Calculated properties

compound & space group & functional & result \\
\hline
C12H16N2O4Se & C2 & r²SCAN+rVV10 shifted to the HSE06 gap & refractive index for 589 nm light polarised parallel to the c-axis 1.61; real part of the refractive index for E ∥ b at 589 nm 1.77; index of refraction along a at a wavelength of 589 nm 1.84 \\
Ba2GaF8 & No. 2 & r2SCAN & atomic volume 14.7 Å^3/atom \\